DFT results

1. Ba2SrHf3O9 (#123): MACE-MPA-0 (machine-learned potential) energy of formation -3.53 eV/atom
2. EuSe (#225), in the unit cell of EuS: r2SCAN meta-GGA mean Fermi velocity 2.070 10⁵ m/s, largest spin moment on one atom 6.478 μB; vs measured: unstrained EuSe (NaCl type, Fm-3m): ordered moment = 6.96 μB (for Eu, extrapolated to 0 K)